## Mo2C (space group Pbcn), dissolved Be, rich limits set by the pure elements or spontaneous vacancies, ignoring other compounds
PBEsol on r2SCAN geometries results
remark: not checked against measurements
equilibrium activation energy for diffusion by the interstitial mechanism, relative to its most stable site (Mo-rich limit): 2.38 eV
equilibrium activation energy for diffusion by the interstitial mechanism, relative to its most stable site (C-rich limit): 2.68 eV

## HfC (hafnium monocarbide) (space group Fm-3m, cubic), Mg impurity, rich limits set by the pure elements or spontaneous vacancies, ignoring other compounds
DFT-r2SCAN results
remark: not checked against measurements
equilibrium activation energy for diffusion by the interstitial mechanism, relative to its most stable site (Hf-rich limit): 5.48 eV
equilibrium activation energy for diffusion by the interstitial mechanism, relative to its most stable site (C-rich limit): 6.93 eV

## V2N (divanadium nitride) (space group P-31m, trigonal), Re impurity, rich limits set by the pure elements or spontaneous vacancies, ignoring other compounds
RPBE on r2SCAN geometries results
remark: not checked against measurements
equilibrium activation energy for diffusion by the interstitial mechanism, relative to its most stable site (V-rich limit): 5.85 eV
equilibrium activation energy for diffusion by the interstitial mechanism, relative to its most stable site (N-rich limit): 7.12 eV

## TiSi (titanium monosilicide) (space group Pnma, orthorhombic), Fe impurity, rich limits set by the pure elements or spontaneous vacancies, ignoring other compounds
DFT-r2SCAN results
remark: not checked against measurements
equilibrium activation energy for diffusion by the interstitial mechanism, relative to its most stable site (Ti-rich limit): 4.06 eV
equilibrium activation energy for diffusion by the interstitial mechanism, relative to its most stable site (Si-rich limit): 3.48 eV

## MoN (molybdenum mononitride) (space group Pnma, orthorhombic), Au impurity, rich limits set by the pure elements or spontaneous vacancies, ignoring other compounds
optB86b-vdW on r2SCAN geometries results
remark: not checked against measurements; the perfect host can distort, which makes this less sure; this route is in doubt
equilibrium activation energy for diffusion by the interstitial mechanism, relative to its most stable site (Mo-rich limit): 7.45 eV
equilibrium activation energy for diffusion by the interstitial mechanism, relative to its most stable site (N-rich limit): 8.53 eV

## Ta4N5 (space group I4/m), dissolved Mn, rich limits set by the pure elements or spontaneous vacancies, ignoring other compounds
optB86b-vdW on r2SCAN geometries results
remark: not checked against measurements
equilibrium activation energy for diffusion by the interstitial mechanism, relative to its most stable site (Ta-rich limit): 5.27 eV
equilibrium activation energy for diffusion by the interstitial mechanism, relative to its most stable site (N-rich limit): 6.44 eV

## TiSi2 (titanium disilicide) (space group Fddd, orthorhombic), Be impurity, rich limits set by the pure elements or spontaneous vacancies, ignoring other compounds
DFT-r2SCAN results
remark: not checked against measurements
equilibrium activation energy for diffusion by the interstitial mechanism, relative to its most stable site (Ti-rich limit): 1.98 eV
equilibrium activation energy for diffusion by the interstitial mechanism, relative to its most stable site (Si-rich limit): 1.38 eV

## WSi2 (space group I4/mmm), dissolved Cd, rich limits set by the pure elements or spontaneous vacancies, ignoring other compounds
DFT-r2SCAN results
remark: not checked against measurements; may not be converged with the cell's size; a lower, disordered structure isn't counted; this route is in doubt
equilibrium activation energy for diffusion by the interstitial mechanism, relative to its most stable site (W-rich limit): 7.21 eV
equilibrium activation energy for diffusion by the interstitial mechanism, relative to its most stable site (Si-rich limit): 6.74 eV